Calculated properties

At the rev-vdW-DF2 level, the reaction Ir(cod)(Cp)* → Ir(cyclo[CCHCHCHCH])(cod)* + H* on Ir(111) precovered with 5.6 CO per nm² (1.61 nm² cell, cod: 1,5-cyclooctadiene) (remark: the barrier may be too low, as DFT didn't follow the whole path) shows a transition-state C–H bond length for the bond being broken of 1.36 angstrom, a rigid-slab imaginary frequency at the first-order saddle point, given as a positive number of 301 1/cm, a net adsorbate charge at the transition state from Bader analysis of 0.47 e and a ZPE correction to the forward barrier of -0.08 eV.

According to rev-vdW-DF2, the surface reaction CHC(O)O(ads) + O(ads) → CC(O)O(ads) + OH(ads) on Rh(100) has a transition-state C–H bond length for the bond being broken of 1.35 angstrom, a H-O bond length in the transition state (forming bond) of 1.28 angstrom, a rigid-slab imaginary frequency at the first-order saddle point, given as a positive number of 1505 1/cm, a net adsorbate charge at the transition state from Bader analysis of -1.32 e and a ZPE correction to the forward barrier of -0.12 eV.

According to rev-vdW-DF2, the reaction Ru(cymene)(chd)* → Ru(cyclo[CH2CHCHCHCHCH])(cymene)* + H* on Ru(10-15) precovered with 5.9 CO per nm² (1.69 nm² cell, chd: 1,3-cyclohexadiene, cymene: p-cymene) (remark: the barrier may be too high, as the path starts above the reactants' lowest state) has a transition-state C–H bond length for the bond being broken of 1.42 angstrom, a rigid-slab imaginary frequency at the first-order saddle point, given as a positive number of 643 1/cm, a net adsorbate charge at the transition state from Bader analysis of -0.09 e and a ZPE correction to the forward barrier of -0.10 eV.

At the rev-vdW-DF2 level, the reaction MoH2Cp2* → MoH2(cyclo[CCHCHCHCH])(Cp)* + H* on Mo(110) (remark: it probably has a faster way to split) shows a transition-state C–H bond length for the bond being broken of 1.54 angstrom, a rigid-slab imaginary frequency at the first-order saddle point, given as a positive number of 1127 1/cm, a net adsorbate charge at the transition state from Bader analysis of -1.57 e and a ZPE correction to the forward barrier of -0.17 eV.